Within DFT-PBE, a zirconium atom occupying a hafnium lattice site in trigonal Ti2HfCN2 (P3m1) (1 out of 4) is found to have a ΔE_sub of 0.22 eV.
trigonal Si3Ge2Sn (P3m1) was studied in DFT-PBEsol, where its formation energy from the elements equals 0.09 eV per atom.
monoclinic ordered Ge0.4Si0.6 (C2/m) was studied in DFT-PBE, where its atomic volume equals 21.7 Å3/atom.
A 2D slab of trigonal PtSeTe (P3m1) (1-layer) was studied in MACE-MPA-0 (machine-learned potential) (remark: doubtful: it includes the strain energy of another functional's geometry), where its formation energy from the elements equals -0.35 eV per atom.
A neutral missing aluminum atom (site 1 of 6) in orthorhombic Ti2TaNbAl12 (Pmmm) (calculated in a cell of 32 atoms) was studied in DFT (LDA), where its DOS within ~0.4 eV of E_F equals 0.456 states/eV per atom.
A manganese atom occupying a cadmium lattice site in tetragonal CdS (I-4m2) (biaxial ε_∥ = +2% on (001), 6.25% Mn) was studied in DFT-PBE, where its length of lattice vector a equals 4.275 angstrom, its c equals 5.698 angstrom, its average of the 4 shortest interatomic distances from the doping site equals 2.438 angstrom and its change in average atomic volume equals -1.006 %.
A nitrogen atom occupying an oxygen lattice site (next to 1 Hf and 2 Ru) in orthorhombic HfRu2IrO8 (Immm) (1 out of 16) was studied in DFT-PBE (remark: doubtful: it includes the strain energy of another functional's geometry), where its ΔE_sub equals 2.72 eV.
Within DFT (LDA), a (001)-oriented orthorhombic KNaTe surface (Pnma) (13.9 Å thick film) is found to have an E_vac − E_VBM of 3.74 eV.
triclinic Rb4B4Se5S7 (P1) was studied in DFT-PBEsol (remark: doubtful), where its effective mass of electrons equals 1.83 m₀.
orthorhombic KLaHf2O6 (Imm2) was studied in SevenNet-0 (machine-learned potential), where its atomic volume equals 13.9 Å3/atom.
a (11-20)-oriented hexagonal ZrSiC2 surface (P63mc) (5.0 Å thick film) was studied in HSE06@PBE, where its theoretical minimum direct band gap equals 0.822 eV.
A 2D slab of hexagonal BP (P63/mmc) (2 layers thick) was studied in DFT-PBE, where its conduction band minimum below the vacuum level equals 4.96 eV.